Simulation summary

Crystal  Space group  Method  Remark  e11 [C m⁻²]  e14 [C m⁻²]  e15 [C m⁻²]  e22 [C m⁻²]  e31 [C m⁻²]  e33 [C m⁻²]
K₂Ca₂(CO₃)₃  No. 146  r2SCAN  signs depend on the cell's orientation  -0.43  0.02  0.02  -0.10  0.00  -0.09